Crystal & Case & Functional & Remark & Transition level ε(0/2−) measured down from the CBM [eV] \\
\hline
a-InGaZnO$_4$ with interstitial O & at a site where it rests at charge 0 as a peroxide ion, with O bonded to Ga at 1.95 Å, Ga at 2.16 Å, and O bonded to Zn at 1.99 Å, Ga at 2.03 Å & HSE06 (relaxed in HSE06) & a learned potential made the glass; not checked against measurements, and a related check on crystals missed; the RPA puts such levels lower in energy; one site in one model; includes a lasting rearrangement of the glass & 0.56 \\